Task: estimate the SevenNet-l3i5 (machine-learned potential) result for PtPdSi (C2/m) (remark: doubtful).
Answer: heat of formation -0.73 eV atom⁻¹

Q: What does PW91 give for GaAlS3 (Cc) (remark: doubtful: it includes the strain energy of another functional's geometry)?
A: The heat of formation is -0.90 eV atom⁻¹.

Q: What does r2SCAN give for NbV₃O₈ (Pmm2) (remark: doubtful: it includes the strain energy of another functional's geometry)?
A: The heat of formation is -2.60 eV atom⁻¹.

Task: estimate the RPBE result for ScAlO₃ (R3c) (remark: doubtful: it includes the strain energy of another functional's geometry).
Answer: heat of formation -3.02 eV atom⁻¹